Fe3Si4(010) slab (C2/m), t_film = 7.2 Å
functional: PBEsol
magnetization M: 0.37 Bohr magnetons per atom

SrCoZnP(101) slab (P4/nmm), t_film = 10.6 Å
functional: r²SCAN
magnetization M: 0.00 Bohr magnetons per atom

Y2FeC2(001) slab (C2/m), t_film = 11.3 Å
functional: HSE12s
magnetization M: 0.35 Bohr magnetons per atom

NbCo4Ag (F-43m)
functional: rMGGAC
magnetization M: 0.96 Bohr magnetons per atom

FeCo8(100) slab (I4/mmm), t_film = 11.1 Å
functional: HSE06
remark: doubtful: the run may have ended in a false, metastable or unconverged electronic or spin state
magnetization M: 2.02 Bohr magnetons per atom

Sc2IrCo(110) slab (Fm-3m), t_film = 4.4 Å
functional: PBEsol+SOC
magnetization M: 0.00 Bohr magnetons per atom

dicobalt silicide (Pnma)
functional: PBEsol
magnetization M: 0.14 Bohr magnetons per atom

Fe3Ni2 (Pmna), (100) surface, 4.0 Å film
functional: PBEsol+SOC
magnetization M: 1.93 Bohr magnetons per atom

MnPdNiGa (I-4m2), (100) surface, 7.6 Å film
functional: HISS
magnetization M: 1.28 Bohr magnetons per atom

YFe2Ge2 (I4/mmm)
functional: HSE06
remark: doubtful: the run may have ended in a false, metastable or unconverged electronic or spin state
magnetization M: 0.46 Bohr magnetons per atom

Ir2Ni8Zn(001) slab (C2/m), t_film = 10.9 Å
functional: r²SCAN
magnetization M: 0.67 Bohr magnetons per atom

Pt2NiCu5(11-20) slab (R3m), t_film = 6.6 Å
functional: r²SCAN
magnetization M: 0.17 Bohr magnetons per atom

L12 MnPt3(311) slab (Pm-3m), t_film = 3.5 Å
functional: PBEsol
magnetization M: 1.09 Bohr magnetons per atom

Co4Ni3(110) slab (Immm), t_film = 10.0 Å
functional: r²SCAN
magnetization M: 1.38 Bohr magnetons per atom

Sc4CoCu3(110) slab (P4/mmm), t_film = 4.5 Å
functional: HSE06
magnetization M: 0.00 Bohr magnetons per atom

VTaO4(010) slab (P2_1/c), t_film = 7.0 Å
functional: HSE06
magnetization M: 0.33 Bohr magnetons per atom

perovskite sodium iron trifluoride
functional: HISS
magnetization M: 0.80 Bohr magnetons per atom

PdNi5(10-10) slab (P-3m1), t_film = 8.8 Å
functional: r²SCAN
magnetization M: 0.72 Bohr magnetons per atom

CoAgAl2 (P-3m1), (10-10) surface, 9.8 Å film
functional: PBEsol
magnetization M: 0.07 Bohr magnetons per atom

Pu2Pt (Pnma), (001) surface, 18.4 Å film
functional: LDA
magnetization M: 3.83 Bohr magnetons per atom

D019 Co3Pt(0001) slab, t_film = 6.1 Å
functional: r²SCAN
magnetization M: 1.56 Bohr magnetons per atom

La2FeCoGe4 (Pm)
functional: PBEsol
magnetization M: 0.14 Bohr magnetons per atom

Fe5Pb (P2/m)
functional: r²SCAN
magnetization M: 2.14 Bohr magnetons per atom

Mg2CuAs2O8 (P-1)
functional: HISS
magnetization M: 0.08 Bohr magnetons per atom

Mn4Rh4Co3IrSi4 (P-43m)
functional: HSE06
magnetization M: 1.26 Bohr magnetons per atom

Hf2VTe6 (C2/m)
functional: LDA
magnetization M: 0.17 Bohr magnetons per atom

ScInMnSe3(110) slab (Cmcm), t_film = 11.1 Å
functional: r²SCAN
remark: not the ground state
magnetization M: 0.83 Bohr magnetons per atom

Eu2CN2Cl2 (C2/m)
functional: HSE06
magnetization M: 2.00 Bohr magnetons per atom

MnRu2As(110) slab (Fm-3m), t_film = 6.3 Å
functional: r²SCAN
magnetization M: 0.88 Bohr magnetons per atom

LaFe2AlO6 (Imm2)
functional: HSE03
magnetization M: 1.00 Bohr magnetons per atom

VSb3Se8 (R-3m)
functional: HSE06+D3(BJ)
magnetization M: 0.17 Bohr magnetons per atom

Fe5CoPt4(110) slab (Pmmm), t_film = 8.6 Å
functional: vdW-DF2
magnetization M: 1.70 Bohr magnetons per atom